First-principles data

Crystal  Symmetry  Method  Result  lab value
Cu2MgO4  C2/c  r2SCAN  density 4.59 g/cm³; energy above competing phases 40 meV/atom; cohesive energy 4.24 eV/atom  -
monoclinic cobalt(IV) fluoride (CoF$_{4}$)  #14  r2SCAN+U  density 3.65 g/cm³; energy above competing phases 15 meV/atom  -
rock-salt PbTe  Fm-3m  r2SCAN+rVV10  static dielectric constant 275.1  static permittivity = 412 (300 K, bulk)
CaTe  P63/mmc  PBE  formation energy -1.62 eV/atom  CaTe (B1, Fm-3m): formation enthalpy = -263.6 kJ/mol (298.15 K)
kotoite-type trinickel diborate  -  r2SCAN+U  shear modulus 83 GPa; Young's modulus 213 GPa  -
Zr3OS  Cmcm  PBE  density 6.70 g/cm³; energy above competing phases 113 meV/atom; cohesive energy 6.59 eV/atom; states at Fermi level 0.50 per eV per atom  -
monoclinic Te$_{12}$Th$_{3}$Y$_{4}$  #8  r2SCAN+rVV10  calculated band gap 1.10 eV  -
cubic O$_{7}$U$_{4}$  #215  r2SCAN  volume 14.8 Å³/atom  -
orthorhombic beryllium silicon nitride (BeSiN$_{2}$)  #19  r2SCAN  magnetic moment 0.00 μB/atom  -
cubic quadruple perovskite BiMn$_{7}$O$_{12}$  -  r2SCAN  volume 10.3 Å³/atom  -
tetragonal B$_{2}$C$_{2}$Ca  #140  r2SCAN  density 2.70 g/cm³; energy above competing phases -71 meV/atom; cohesive energy 6.37 eV/atom  -
rhombohedral O$_{8}$Rb$_{2}$Se$_{2}$Sr  #166  DD-r2SCANH with spin-orbit coupling  calculated band gap 8.49 eV  -
hexagonal Br$_{3}$I$_{4}$La$_{8}$  #187  r2SCAN  density 6.22 g/cm³; cohesive energy 3.92 eV/atom  -
tetragonal Ba$_{2}$ClO$_{3}$Y  #129  r2SCAN  formation energy -3.26 eV/atom  -
monoclinic InLu$_{2}$O$_{6}$Rb$_{3}$  #8  HSE06  volume 16.2 Å³/atom  -
orthorhombic Al$_{2}$CaO$_{6}$Th  #44  HSE06  volume 10.4 Å³/atom  -